rhombohedral AlInAsSb (R3m) (-1% uniaxial strain along [0001]) was studied in DFT-PBE, where its lattice parameter along the a axis equals 4.405 angstrom, its c equals 21.19 angstrom, its crystallographic density D_x equals 4.735 g/cm³, its avg. NN distance r_NN equals 2.579 angstrom, its minimum first-shell distance around Sb equals 2.690 angstrom and its distance from antimony to the furthest atom in its first coordination sphere equals 2.850 angstrom. tetragonal Sn₃CuO₄ (P4mm) (+1.6% biaxial strain in the (001) plane) was studied in r²SCAN+D3(BJ), where its lattice parameter along the a axis equals 3.864 angstrom, its c equals 8.881 angstrom, its crystallographic density D_x equals 6.058 g/cm³, its avg. NN distance r_NN equals 2.132 angstrom, its minimum first-shell distance around Sn equals 2.222 angstrom and its distance from tin to the furthest atom in its first coordination sphere equals 2.248 angstrom. trigonal Pb₃S₂Se (P3̄m1) (+1.6% biaxial strain in the (0001) plane) was studied in DFT (LDA), where its lattice parameter along the a axis equals 4.251 angstrom, its c equals 10.06 angstrom, its crystallographic density D_x equals 8.066 g/cm³, its avg. NN distance r_NN equals 2.959 angstrom, its minimum first-shell distance around S equals 2.946 angstrom and its distance from sulfur to the furthest atom in its first coordination sphere equals 2.948 angstrom. monoclinic SnGe₄SiN₈ (C2/m) (+2.4% biaxial strain in the (010) plane) was studied in DFT-PBE, where its lattice parameter along the a axis equals 10.48 angstrom, its b-axis lattice constant equals 5.845 angstrom, its c equals 6.096 angstrom, its crystallographic density D_x equals 5.961 g/cm³, its avg. NN distance r_NN equals 1.971 angstrom and its minimum first-shell distance around Sn equals 2.132 angstrom. Within rVV10, WMoSTe3 (P3m1) is found to have a lattice parameter along the a axis of 3.505 angstrom, a c of 13.79 angstrom, a crystallographic density D_x of 7.861 g/cm³ and an avg. NN distance r_NN of 2.671 angstrom. Within DFT-PBE, tetragonal Al₂PtIr (P4/mmm) is found to have a lattice parameter along the a axis of 2.898 angstrom, a c of 6.805 angstrom, a crystallographic density D_x of 12.82 g/cm³, an avg. NN distance r_NN of 2.639 angstrom, a minimum first-shell distance around Al of 2.614 angstrom and a distance from aluminum to the furthest atom in its first coordination sphere of 2.898 angstrom. In the lab, unstrained CdSe (P63mc) shows a density of 5.74 g/cm³ (300 K). In the lab, unstrained CdSe (hexagonal, P63mc) shows a = 4.299, c = 7.01 Å. wurtzite cadmium(II) selenide (P6₃mc) (-1% uniaxial strain along [0001]) was studied in DFT-PBE, where its lattice parameter along the a axis equals 4.401 angstrom, its c equals 7.088 angstrom, its crystallographic density D_x equals 5.346 g/cm³, its avg. NN distance r_NN equals 2.683 angstrom, its minimum first-shell distance around Se equals 2.683 angstrom and its distance from selenium to the furthest atom in its first coordination sphere equals 2.683 angstrom. Experimentally, NiAl (Pm-3m) has a = 2.88 Å (CsCl type, 298 K) and a density of 5.86 g/cm³. β-nickel monoaluminide was studied in DFT-PBE, where its lattice parameter along the a axis equals 2.895 angstrom, its crystallographic density D_x equals 5.862 g/cm³ and its avg. NN distance r_NN equals 2.507 angstrom. hexagonal ZrSSe (P6₃mc) (at 1 GPa) was studied in r²SCAN+D3(BJ), where its lattice parameter along the a axis equals 3.614 angstrom, its c equals 12.39 angstrom, its crystallographic density D_x equals 4.794 g/cm³, its avg. NN distance r_NN equals 2.614 angstrom and its average distance from the Zr site to its 6 nearest neighbors equals 2.638 angstrom. Hf5S6Se4 (P3m1) (+1% biaxial strain in the (0001) plane) was studied in PBE+D3(BJ), where its lattice parameter along the a axis equals 3.686 angstrom, its c equals 29.27 angstrom, its crystallographic density D_x equals 6.753 g/cm³, its avg. NN distance r_NN equals 2.591 angstrom, its minimum first-shell distance around S equals 2.544 angstrom and its distance from sulfur to the furthest atom in its first coordination sphere equals 2.559 angstrom. monoclinic AlGa₂P₃ (Cc) (+0.75% uniaxial strain along [001]) was studied in DFT-PBEsol, where its lattice parameter along the a axis equals 6.677 angstrom, its b-axis lattice constant equals 11.53 angstrom, its c equals 6.723 angstrom, its crystallographic density D_x equals 3.537 g/cm³, its avg. NN distance r_NN equals 2.359 angstrom and its minimum first-shell distance around P equals 2.357 angstrom. Within DFT-PBE, monoclinic PdPt₃GeSi₃ (Pm) (-3% biaxial strain in the (010) plane) is found to have a lattice parameter along the a axis of 5.528 angstrom, a b-axis lattice constant of 3.751 angstrom, a c of 5.902 angstrom, a crystallographic density D_x of 11.51 g/cm³, an avg. NN distance r_NN of 2.436 angstrom and a minimum first-shell distance around Ge of 2.498 angstrom. Within DFT-PBE, HoCoCd2Ga3 (P-4m2) (+1.5% biaxial strain in the (001) plane) is found to have a lattice parameter along the a axis of 4.429 angstrom, a c of 7.075 angstrom, a crystallographic density D_x of 7.872 g/cm³, an avg. NN distance r_NN of 2.733 angstrom, a minimum first-shell distance around Cd of 2.629 angstrom and a distance from cadmium to the furthest atom in its first coordination sphere of 3.133 angstrom. Within DFT-r2SCAN, monoclinic Cu₇InO₄ (P2/m) is found to have a lattice parameter along the a axis of 4.363 angstrom, a b-axis lattice constant of 5.830 angstrom, a c of 6.780 angstrom, a crystallographic density D_x of 6.094 g/cm³, an avg. NN distance r_NN of 1.896 angstrom and a lattice angle β of the conventional cell of 99.84 degrees. Within DFT-PBE, RbNbF3 (Pm-3m) is found to have a lattice parameter along the a axis of 4.367 angstrom, a crystallographic density D_x of 4.693 g/cm³, an avg. NN distance r_NN of 2.364 angstrom, a minimum first-shell distance around F of 2.183 angstrom and a distance from fluorine to the furthest atom in its first coordination sphere of 2.183 angstrom. tetragonal Ni₅PtFe₂Mn₂ (P4mm) (-1% uniaxial strain along [001]) was studied in DFT-PBE, where its lattice parameter along the a axis equals 2.667 angstrom, its c equals 17.13 angstrom, its crystallographic density D_x equals 9.675 g/cm³, its avg. NN distance r_NN equals 2.527 angstrom, its minimum first-shell distance around Pt equals 2.660 angstrom and its distance from platinum to the furthest atom in its first coordination sphere equals 2.667 angstrom. Ga2CS (R3m) (+2% uniaxial strain along [0001]) was studied in DFT-PBEsol, where its lattice parameter along the a axis equals 3.496 angstrom, its c equals 18.72 angstrom, its crystallographic density D_x equals 4.614 g/cm³, its avg. NN distance r_NN equals 2.092 angstrom, its minimum first-shell distance around C equals 1.983 angstrom and its distance from carbon to the furthest atom in its first coordination sphere equals 2.049 angstrom. hexagonal Sn₆Mn₃Fe₃Sc (P6mm) was studied in DFT-PBE, where its lattice parameter along the a axis equals 5.406 angstrom, its c equals 8.955 angstrom, its crystallographic density D_x equals 7.983 g/cm³, its avg. NN distance r_NN equals 2.744 angstrom, its minimum first-shell distance around Sn equals 2.704 angstrom and its distance from tin to the furthest atom in its first coordination sphere equals 3.047 angstrom. In experiments on LaScO3 (perovskite, Pnma) at ambient pressure, the density is 5.786 g/cm³ (from unit-cell volume). Within DFT-PBE, monoclinic lanthanum scandium oxide (C2/m) (at 9 GPa) is found to have a lattice parameter along the a axis of 12.91 angstrom, a b-axis lattice constant of 3.717 angstrom, a c of 6.252 angstrom, a crystallographic density D_x of 5.746 g/cm³, an avg. NN distance r_NN of 2.151 angstrom and a minimum first-shell distance around O of 1.960 angstrom. When BN (P63mc) is measured, a = 2.55, c = 4.213 Å (w-BN, 298 K, X-ray structural analysis) and the density is 3.48 g/cm³ (wurtzite, 300 K). w-BN (P63mc) was studied in DFT-PBE, where its lattice parameter along the a axis equals 2.552 angstrom, its c equals 4.220 angstrom, its crystallographic density D_x equals 3.462 g/cm³, its avg. NN distance r_NN equals 1.566 angstrom, its minimum first-shell distance around N equals 1.566 angstrom and its distance from nitrogen to the furthest atom in its first coordination sphere equals 1.581 angstrom. rhombohedral V₃TiO₆ (R3m) was studied in DFT-PBE, where its lattice parameter along the a axis equals 6.089 angstrom, its c equals 18.63 angstrom, its crystallographic density D_x equals 2.470 g/cm³ and its avg. NN distance r_NN equals 1.772 angstrom. In the lab, PtCo (P4/mmm) shows a density of 15.5 g/cm³ (equiatomic permanent-magnet alloy). L11 PtCo (spins ferromagnetic) was studied in DFT-PBEsol, where its lattice parameter along the a axis equals 2.664 angstrom, its c equals 12.74 angstrom, its crystallographic density D_x equals 16.16 g/cm³ and its avg. NN distance r_NN equals 2.622 angstrom. Within DFT-PBE, orthorhombic NiMn₅P₄ (Cmc2₁) is found to have a lattice parameter along the a axis of 3.318 angstrom, a b-axis lattice constant of 12.47 angstrom and a c of 11.40 angstrom. hexagonal Ag₁₂Eu₂As₇ (P6̄) was studied in PBE+U, where its lattice parameter along the a axis equals 10.77 angstrom and its c equals 4.296 angstrom. Within DFT-PBEsol, monoclinic Zn₂MgO₃ (Cc) (-1.5% uniaxial strain along [001]) is found to have a lattice parameter along the a axis of 9.732 angstrom, a b-axis lattice constant of 5.653 angstrom, a c of 6.049 angstrom, a crystallographic density D_x of 4.762 g/cm³, an avg. NN distance r_NN of 1.966 angstrom and a minimum first-shell distance around Zn of 1.969 angstrom. trigonal GeSi₂C₂Sn (P3m1) (-0.8% uniaxial strain along [11-20]) was studied in DFT-PBEsol, where its lattice parameter along the a axis equals 3.484 angstrom, its c equals 17.57 angstrom, its crystallographic density D_x equals 4.907 g/cm³, its avg. NN distance r_NN equals 2.034 angstrom, its minimum first-shell distance around C equals 1.863 angstrom and its distance from carbon to the furthest atom in its first coordination sphere equals 2.170 angstrom. cubic Ni₂W₄B (Fd3̄m) was studied in DFT-PBE, where its lattice parameter along the a axis equals 11.40 angstrom. Within DFT-PBE, tetragonal SrLi₄Se₂Br₂ (P4/mmm) (-1.5% uniaxial strain along [110]) is found to have a lattice parameter along the a axis of 4.528 angstrom, a c of 11.37 angstrom, a crystallographic density D_x of 3.087 g/cm³, an avg. NN distance r_NN of 2.635 angstrom, a minimum first-shell distance around Br of 2.863 angstrom and a distance from bromine to the furthest atom in its first coordination sphere of 3.230 angstrom. orthorhombic TiHfSrBaO₆ (Pmm2) was studied in DFT-PBE, where its lattice parameter along the a axis equals 5.733 angstrom, its b-axis lattice constant equals 5.737 angstrom, its c equals 4.160 angstrom, its crystallographic density D_x equals 6.641 g/cm³ and its avg. NN distance r_NN equals 2.129 angstrom. In experiments on unstrained MgGeO3 (ilmenite, R-3), the density is 4.97 g/cm³. Within DFT-PBEsol, MgGeO3 (R32) (-2.4% biaxial strain in the (0001) plane) is found to have a lattice parameter along the a axis of 4.892 angstrom, a c of 13.56 angstrom, a crystallographic density D_x of 5.140 g/cm³, an avg. NN distance r_NN of 1.915 angstrom, a minimum first-shell distance around Mg of 1.948 angstrom and a distance from magnesium to the furthest atom in its first coordination sphere of 2.135 angstrom. orthorhombic WTiO₅ (Amm2) (-1.2% biaxial strain in the (010) plane) was studied in DFT-PBE, where its lattice parameter along the a axis equals 3.742 angstrom, its b-axis lattice constant equals 3.849 angstrom, its c equals 12.69 angstrom, its crystallographic density D_x equals 5.664 g/cm³, its avg. NN distance r_NN equals 1.887 angstrom and its minimum first-shell distance around W equals 1.825 angstrom. Within DFT-PBEsol, rhombohedral Cu₄PdLa (R3m) is found to have a lattice parameter along the a axis of 4.966 angstrom, a c of 13.10 angstrom, a crystallographic density D_x of 8.892 g/cm³, an avg. NN distance r_NN of 2.612 angstrom, a minimum first-shell distance around La of 2.910 angstrom and a distance from lanthanum to the furthest atom in its first coordination sphere of 3.186 angstrom.